First-principles data

## wurtzite ZnO, P_O center, charge -1, atom: O with 4 Zn at 1.95 to 2.00 Å, 3.4 Å from the defect
HSE06 ΔSCF on r²SCAN geometries results
remark: such values missed their lab check
O 1s core-level shift relative to the perfect crystal: -0.61 eV

## H-occupied O vacancy in amorphous In-Si oxide with In:Si = 5:1, charge 0, H coordinated by 2 In (2.05 Å, 2.08 Å), nearest-neighbour O of H at 2.65 Å
r2SCAN meta-GGA results
remark: a learned potential made the glass
Bader charge of H: -0.49 e

## 3C-SiC in F-43m, Y on C's site
r2SCAN meta-GGA results
remark: the spin is unsure
local magnetic moment on the Y atom in charge state 0, within its PAW sphere: 0.28 μB

## t-ZrO2 (101) slab in vacuum (P42/nmc, 5 cation layers), indices for (a, b, c) = (3.6, 3.6, 5.2) Å, substitutional NH on O sites, 4 per 45 Å² on each side
r²SCAN+rVV10 results
remark: not checked against measurements
⟨M–O⟩ bond length of 3-coordinated surface O atoms: 2.18 Å
avg. Bader charge of surface O (CN = 3): -1.35 e
⟨M–O⟩ bond length of 4-coordinated surface O atoms: 2.25 Å
avg. Bader charge of surface O (CN = 4): -1.36 e

## amorphous 4:1:1 indium-gallium-zinc oxide, O atom (bonded to 2 In and 2 Ga; 3.96 Å from the defect) at an O vacancy holding one H (charge +1; as H on metal; the missing O was bonded to 3 In and 1 Ga; nearest metals In at 2.1 Å, Ga at 2.2 Å, In at 2.3 Å, In at 2.7 Å and Zn at 3.0 Å)
LAK on r²SCAN geometries results
remark: such values missed their lab check; a learned potential made the glass
C_Q (e²qQ/h) of ¹⁷O: 3.79 MHz

## clean (010)-oriented NiSi surface (Pnma convention, b shorter than a and c), surface Ni atom (bonded to 5 Si, and to Ta of the adsorbate; 0.2 Å below the adsorbate-free surface's top heavy atom) beside reacted TaCl5 (split into Cl3Ta (on Ni and Si) and 2 × Cl (on Si)), surface concentration Γ = 0.89 nm⁻²
r²SCAN+rVV10 results
remark: the thin slab distorts; the surface is metastable, as it has a lower form; other products may be lower
length of the shortest nickel–silicon bond: 2.27 Å
longest Ni–Si bond length: 2.55 Å
bond length between surface Ni and adsorbate Ta: 2.51 Å

## otherwise H-passivated Si(001) 2×1 strained −3.0% in plane, reaction Cl* + H* → HCl(g) (recombinative desorption) with one atom from each of two neighbouring top atoms that aren't dimerised (SiH-Cl and SiH-H), 2.22 nm² simulation cell
r²SCAN+rVV10 results
zero-point vibrational energy correction to the barrier height: -0.09 eV
ΔE_ZPE of the reaction, with the products at infinite separation: -0.07 eV

## the sublimation Hf2(NMe2)8(s) → Hf2(NMe2)8(g), molecular crystal, space group C2/c, 2 formula units per primitive cell
PBE0-D4//rev-vdW-DF2 results
remark: the same calculation in rev-vdW-DF2 missed its lab check on differences between like compounds
static energy of sublimation ΔE_sub, phonons and molecular vibrations excluded: 113.1 kJ/mol
latent heat of sublimation at 298 K: 110.3 kJ/mol
D4 contribution to ΔE_sub (static): 132.9 kJ/mol